DFT results

- MgCdInBi (Pmmm), -1.6% uniaxial strain along [001]: vdW-DF-C09 electronic density of states near the Fermi level (within about 0.2 eV) 0.414 states/eV per atom, Fermi velocity averaged over the Fermi surface 9.357 10⁵ m/s
- Lu2Sn2O7 (C2/m): HSE06 hybrid DFT calculated band gap 4.38 eV